Simulation summary

Q: What does PBE0-D3(BJ) on r²SCAN+rVV10 geometries give for the reaction Si-H + HCl → Si-Cl + H2 of one molecule with one Si-H bond in hydrogenated amorphous SiC with 42 atomic percent hydrogen (simulated as Si$_{40}$C$_{44}$H$_{60}$) (local environment of one 1.49 Å bond selected for an energetically low transition state: target Si linked to 1 H and 3 C, outgoing H to 1 Si) (remark: barely checked against measurements; the glass is a bond-switching model; probably about 0.2 eV too low, to judge by coupled cluster on molecules)?
A: The transition-state energy (relative to the free gas and the empty glass) is 0.73 eV and the activation barrier (from the molecule's lowest state beside the bond) is 0.92 eV.

Task: estimate the ωB97M-V//r²SCAN+rVV10 result for the reaction O-H* + Ir(acac)3 → O-Ir(acac)2* + Hacac (Ir(acac)3 = tris(acetylacetonato)iridium) at a full inhibitor layer of (dimethylamino)trimethylsilane (bound by SiMe3(NMe2) + H* → SiC3H9* + C2H7N; 2.8 per nm²), less one molecule per cell, on a-SiO$_2$ (4.1 OH/nm²) (simulation cell cross-section 1.45 nm²) (remark: not checked against measurements; from a constrained structure, not a true saddle; one patch of a glass that a learned potential made; the slab has a lower form; the top may be a constrained point on the way into the layer).
Answer: transition-state energy (relative to the separated reactants) 0.79 eV

Task: estimate the rev-vdW-DF2//r²SCAN+rVV10 result for the reaction Ru(tmm)(CO)3 → Ru(tmm)(CO)2* + CO* (Ru(tmm)(CO)3 = tricarbonyl(trimethylenemethane)ruthenium) at a full inhibitor layer of ethanethiol (bound by EtSH → C2H5S* + ½ H2; 5.0 per nm²) on bare TiN(100) slab (simulation cell cross-section 1.78 nm²) (remark: not checked against measurements; a higher saddle may lie on the way; from a constrained structure, not a true saddle).
Answer: transition-state energy (relative to the separated reactants) 1.63 eV and shift of the transition-state energy by the inhibitor (inhibited less uninhibited surface, each at its best site) 1.93 eV

Task: estimate the PBE0-D3(BJ) on r²SCAN+rVV10 geometries result for the reaction Si-N + H2 → Si-H + H-N of one molecule with one Si-N bond in a-Si$_2$N$_2$O (for one typical Si–N bond of length 1.75 Å, Si bound to 1 O and 3 N, departing N bound to 3 Si, Si–N–Si angles of 119° and 132° to this bond) (remark: barely checked against measurements; a learned potential made the glass; other bonds change too; probably about 0.2 eV too low, to judge by coupled cluster on molecules; the highest of 2 saddles).
Answer: transition-state energy (relative to the free gas and the empty glass) 2.73 eV and activation barrier (from the molecule's lowest state beside the bond) 2.37 eV

Task: estimate the rev-vdW-DF2//r²SCAN+rVV10 result for the reaction [C4H7O2]* + Ru(EtCp)2 → EtCp* + [C4H7O2]Ru(EtCp)* (Ru(EtCp)2 = bis(ethylcyclopentadienyl)ruthenium) at a full inhibitor layer of butanoic acid (bound by nPrCOOH → C4H7O2* + ½ H2; 6.3 per nm²) on Ru(0001) (clean surface) (simulation cell cross-section 1.57 nm²) (remark: not checked against measurements; a structure isn't fully relaxed; a surface atom is drawn up, over an unknown barrier; from a constrained structure, not a true saddle; its electronic state is in doubt).
Answer: transition-state energy (relative to the separated reactants) 11.12 eV and activation barrier (from the adsorbed state) 11.61 eV

Q: What does optB88-vdW//r²SCAN+rVV10 give for the reaction MoCl5 → MoCl4* + Cl* at a full inhibitor layer of aniline (bound by aniline → C6H6N* + ½ H2; 4.3 per nm²) on bare NiAl(110) slab (simulation cell cross-section 0.92 nm²) (remark: not checked against measurements; the inhibitors move aside, over an unknown barrier; the top may be a constrained point on the way into the layer)?
A: The transition-state energy (relative to the separated reactants) is 1.35 eV.

Task: estimate the optB88-vdW//r²SCAN+rVV10 result for the reaction Mo(NtBu)2(NMe2)2 → Mo(NtBu)2(NMe2)* + NMe2* (Mo(NtBu)2(NMe2)2 = bis(tert-butylimido)bis(dimethylamido)molybdenum) at a full inhibitor layer of butylphosphonic acid (bound by BuPO3H2 → PC4H10O3* + ½ H2; 5.4 per nm²), less one molecule per cell, on W(110) (clean surface) (simulation cell cross-section 1.48 nm²) (remark: not checked against measurements; from a constrained structure, not a true saddle; its electronic state is in doubt; the inhibitors move aside, over an unknown barrier; the reference layer relaxed to a lower form).
Answer: transition-state energy (relative to the separated reactants) 8.45 eV, activation barrier (from the adsorbed state) 9.38 eV and shift of the transition-state energy by the inhibitor (inhibited less uninhibited surface, each at its best site) 13.24 eV

Task: estimate the r²SCAN+rVV10 result for the reaction [C2H3O2]* + Hf(NMe2)4 → NMe2* + [C2H3O2]Hf(NMe2)3* (Hf(NMe2)4 = tetrakis(dimethylamido)hafnium) at a full inhibitor layer of acetic acid (bound by AcOH + OH* → C2H3O2* + H2O; 5.7 per nm²), less one molecule per cell, on wurtzite CoO(0001) with 5.7 bridging OH per nm² (a model of cobalt's native oxide) (1.40 nm² cell) (remark: not checked against measurements; other bonds change too; the top may be a constrained point on the way into the layer).
Answer: transition-state energy (relative to the separated reactants) 1.05 eV